First-principles data

Crystal  System  Theory  Remark  Result
Zn(Me-amd) adsorbed on Cu(111)  Me-amd: N,N'-dimethylacetamidinate  RPBE//rev-vdW-DF2  the same calculation in rev-vdW-DF2 missed its lab check  formation energy taking Zn(s), CH4(g), NH3(g) and H2(g) as the reference states 5.56 eV
Al(CH3)2 adspecies on the Al termination of Al3Ti(110)  -  rev-vdW-DF2  this method missed its lab check; some starts fell apart, so it may be short-lived  formation energy w.r.t. Al(s) + CH4(g) + H2(g) 0.46 eV
N2 interstitial in amorphous In-Ga oxide with a cation ratio of In:Ga = 3:1  at the edge of a void, where it stays intact as N2 at net charge 0, neither N attached to a metal, electron chemical potential at the CBM, N2 gas reservoir  HISS  a learned potential made the glass; not checked against measurements; without dispersion; one site in one model  energy required to form the defect in charge state 0 1.45 eV
CH2CH* on Ir(211)  -  r2SCAN+rVV10//rev-vdW-DF2  the same calculation in rev-vdW-DF2 missed its lab check  formation energy relative to CH4(g) and H2(g) 0.76 eV
O-site N in amorphous In-Ga mixed oxide ([In]:[Ga] = 1:1)  O site originally coordinated by two Ga (1.98, 2.04 Å) and two In (2.16, 2.54 Å), Fermi level at the CBM, relative to ½N2 and ½O2  DFT-HSE06  a learned potential made the glass; not checked against measurements, and a related check on crystals missed; a single hole may be bound too weakly; one site in one model  energy required to form the defect in charge state 0 4.76 eV
interstitial H near the a-SiO2/a-InGaZnO4 interface  0.6 Å into the amorphous InGaZnO4 from interface 2, bonded to 1 O at charge +1, bonded to 1 O at charge -1, Fermi level at the VBM of amorphous InGaZnO4, against H2 molecules  DFT-r2SCAN  one site in one model; the H stays a proton, with its electrons on the stack's own atoms; its depth differs with its charge; not checked against measurements  formation energy of the -1 charge state 2.53 eV
F on O's site in amorphous InGaZnO4  at an O site originally bonded to Zn at 1.91 Å, In at 2.09 Å, In at 2.18 Å, In at 2.27 Å, Fermi level at the conduction band minimum, against ½F2 and ½O2  HSE06 (relaxed in HSE06)  a learned potential made the glass; not checked against measurements; one site in one model  energy required to form the defect in charge state +1 -0.39 eV; energy required to form the defect in charge state -1 0.37 eV
adsorbed Co(CH3N(CH3)CH2CHN(CH3)CH3) fragment on the Si-terminated (111) facet of CoSi2  -  RPBE//rev-vdW-DF2  the same calculation in rev-vdW-DF2 missed its lab check  formation energy taking Co(s), CH4(g), NH3(g) and H2(g) as the reference states 6.83 eV
EtCp adsorbed on Si-terminated NiSi2(111)  -  rev-vdW-DF2  this method missed its lab check  formation energy relative to CH4(g) and H2(g) 6.15 eV
atomic O adsorbed on Ru(0001) precovered with 5.9 CO per nm²  1.02 nm² cell  rev-vdW-DF2  this method missed its lab check on clean surfaces  formation energy relative to H2O(g) and H2(g) -0.49 eV; weakening of adsorption relative to the clean surface (positive if weaker) 0.15 eV
N adsorbed atomically on IrSi(011) with Si termination (axes b < a < c)  -  RPBE//rev-vdW-DF2  the same calculation in rev-vdW-DF2 missed its lab check  formation energy relative to NH3(g) and H2(g) 1.93 eV
F on O's site in amorphous In-Ga-Zn oxide (In:Ga:Zn = 3:2:1)  mean over sites, Fermi level at the conduction band minimum, against ½F2 and ½O2  DD-PBE0  a learned potential made the glass; not checked against measurements; some of its traps are shallow in r2SCAN, and may ionise in a larger cell  energy required to form the defect in charge state -1 0.25 eV
NH adsorbed on Si-terminated TiSi(210) (axes b < c < a)  -  optB88-vdW//rev-vdW-DF2  the same calculation in rev-vdW-DF2 missed its lab check  formation energy relative to NH3(g) and H2(g) -1.00 eV
NH2 adsorbed on Mo(110) precovered with 2.7 N(CH3)2 per nm²  1.12 nm² cell  r2SCAN+rVV10//rev-vdW-DF2  the same calculation in rev-vdW-DF2 missed its lab check on clean surfaces  formation energy relative to NH3(g) and H2(g) -1.27 eV; weakening of adsorption relative to the clean surface (positive if weaker) 0.04 eV
Cl_O defect in a-In-Ga-Zn-O with a cation ratio of In:Ga:Zn = 10:1:1  at an O site with original In–O bond lengths of 2.01, 2.12 and 2.14 Å, E_F at the CBM, referenced to ½Cl2 and ½O2  HISS  a learned potential made the glass; not checked against measurements; one site in one model  energy required to form the defect in charge state +1 1.68 eV; energy required to form the defect in charge state -1 2.69 eV
Ru(tmm)(CO)2 adsorbed on Al-terminated RuAl(100)  tmm: trimethylenemethane  optB88-vdW//rev-vdW-DF2  the same calculation in rev-vdW-DF2 missed its lab check; a bond is so stretched that an adsorbate may be little more than its pieces  formation energy taking Ru(s), CH4(g), H2O(g) and H2(g) as the reference states 4.93 eV
F_O defect in a-In-Ga-Zn-O with a cation ratio of In:Ga:Zn = 3:1:1  O site originally coordinated by Ga (1.87 Å) and three In (2.18, 2.25, 2.30 Å), E_F at the CBM, referenced to ½F2 and ½O2  HISS  a learned potential made the glass; not checked against measurements; one site in one model  energy required to form the defect in charge state +1 -0.32 eV
N_O defect in a-In-Ga-Zn-O with a cation ratio of In:Ga:Zn = 1:3:2  O site originally coordinated by Ga (1.84 Å), Zn (1.88 Å) and In (2.22 Å), E_F at the CBM, referenced to ½N2 and ½O2  DFT-HSE06  a learned potential made the glass; not checked against measurements, and a related check on crystals missed; one site in one model  energy required to form the defect in charge state +1 6.22 eV; energy required to form the defect in charge state -1 3.10 eV
NCHCHN adsorbed on Al/Ni-terminated NiAl(110)  -  r2SCAN+rVV10//rev-vdW-DF2  the same calculation in rev-vdW-DF2 missed its lab check  ΔE_form with NH3, CH4 and H2 gases as the energy reference 3.17 eV
F_O defect in a-In-Ga-Zn-O with a cation ratio of In:Ga:Zn = 1:1:2  in place of an O atom that was bonded to Ga at 1.86 and 1.88 Å and Zn at 1.99 Å, Fermi level at the bottom of the conduction band, with 1/2 F2 and 1/2 O2 as references  HSE06 (relaxed in HSE06)  a learned potential made the glass; not checked against measurements; one site in one model; the ion has left its site, so it's more like an interstitial near a neutral vacancy; includes a lasting rearrangement of the glass  energy required to form the defect in charge state -1 0.42 eV
adsorbed SiClI on the Si termination of C49-TiSi2(021) (indexed with a < c < b)  -  r2SCAN+rVV10//rev-vdW-DF2  the same calculation in rev-vdW-DF2 missed its lab check  formation energy w.r.t. HCl(g) + SiH4(g) + HI(g) + H2(g) -2.48 eV
CH3CH2CH adsorbed on Ni-terminated δ-Ni2Si(100) (axes b < a < c)  -  rev-vdW-DF2  this method missed its lab check  formation energy relative to CH4(g) and H2(g) 2.04 eV
atomic Al adsorbed on Al-terminated Al3Ta(110)  -  rev-vdW-DF2  this method missed its lab check  formation energy against Al(s) 0.25 eV
a-Ga-Zn-O (Ga:Zn = 1:2) containing an O_i defect  at a site where it rests at charge 0 as a peroxide ion, with O bonded to Zn at 1.97 Å, Zn at 2.04 Å, Zn at 2.20 Å, and O bonded to Zn at 2.01 Å, Ga at 2.20 Å, Zn at 2.50 Å, Fermi level at the conduction band minimum, against ½O2  DD-PBE0  a learned potential made the glass; not checked against measurements, and a related check on crystals missed; one site in one model  energy required to form the defect in charge state 0 0.38 eV